First-principles data

Calculations on Gd2S3-type Y₂O₃ (at 300 K) with r²SCAN yield a phonon frequency below which 50% of the heat is carried of 95 cm-1 and a phonon frequency below which 90% of the heat is carried of 263 cm-1.

With r2SCAN+rVV10, we obtain for AgZnGaSe3 (Cm) (at 300 K) a phonon frequency below which 50% of the heat is carried of 33 cm-1 and a phonon frequency below which 90% of the heat is carried of 96 cm-1.

Calculations on CuMgP4O12 (C2/c) (at 300 K) with r²SCAN yield a phonon frequency below which 50% of the heat is carried of 60 cm-1 and a phonon frequency below which 90% of the heat is carried of 247 cm-1.

Calculations on Bi₂Ca₂RbCs (No. 99) (at 300 K) with r2SCAN+rVV10 yield a phonon frequency below which 50% of the heat is carried of 31 cm-1 and a phonon frequency below which 90% of the heat is carried of 169 cm-1.